First-principles data

| Formula | Case | Method | Remark | Gibbs free energy of the first intermediate (adduct) relative to the separated reactants at 25 °C [kJ mol⁻¹] |
|---|---|---|---|---|
| splitting of Si(CH3)(OH)2–OSi(OH)3 (a cluster mimicking low-k organosilica) at the Si–O bond by HF2⁻ under aqueous conditions | plus 3 explicit H2O, etchant conc. 1 M, proceeding associatively | r2SCAN-D4/SMD//B3LYP-D4 | this method missed its lab check | 35.5 |